First-principles data

crystal	space group	system	method	remark	result
PbSi4	Imm2	-	PBEsol	-	density of states within about 0.4 eV of the Fermi energy 0.105 states/eV per atom
MgCdHf2Pt3	Pm	-	PBEsol	doubtful: it relaxed to a cell whose proportions differ from the given one's by over 8%	density of states within about 0.4 eV of the Fermi energy 0.430 states/eV per atom; mixing energy relative to Mg2Hf2Pt3 and Cd2Hf2Pt3 in the R3m structure -2.620 meV per atom
Ti2Pt3Pd3	P6_3/mmc	-	vdW-DF2	-	density of states within about 0.4 eV of the Fermi energy 0.470 states/eV per atom
Ag5Cu3	Cm	neutral vacant Ag site (VAg) (site 2 of 4), 32-site supercell	r²SCAN+rVV10	-	density of states within about 0.4 eV of the Fermi energy 0.272 states/eV per atom
AgNi5Te8	I-4m2	neutral vacant Te site (VTe) (next to 1 Ag and 3 Ni), 28-site supercell	HSE06	-	density of states within about 0.4 eV of the Fermi energy 0.417 states/eV per atom
HfNb3V2N6	P3m1	neutral vacant vanadium site (Va_V) (site 1 of 2), 48-site supercell	LDA	-	density of states within about 0.4 eV of the Fermi energy 0.398 states/eV per atom
AuCu5Sn3Bi3	P3m1	neutral Au self-interstitial (Au_i), 36-site supercell	r2SCAN	-	density of states within about 0.4 eV of the Fermi energy 0.366 states/eV per atom
Mn3GeSn2	P6/mmm	-	r2SCAN	-	density of states within about 0.4 eV of the Fermi energy 0.462 states/eV per atom; spin polarization around the Fermi energy -20.47 %; largest atomic spin magnetic moment 2.836 μ_B
Au2Cu13	P-1	substitutional Li impurity at the Au site (LiAu), substituted fraction x = 1/4	r2SCAN	-	density of states within about 0.4 eV of the Fermi energy 0.284 states/eV per atom
Ta2AlC MAX phase	P6_3/mmc	-	WC	-	density of states within about 0.4 eV of the Fermi energy 0.312 states/eV per atom
MgY4Rh5	P4/mmm	substitutional Hf impurity at the Y site (HfY) (14-fold site), substituted fraction x = 1/16	vdW-DF2	-	density of states within about 0.4 eV of the Fermi energy 0.464 states/eV per atom
Hf2Ta3Ge4	P21/c	-	HSE06	-	density of states within about 0.4 eV of the Fermi energy 0.302 states/eV per atom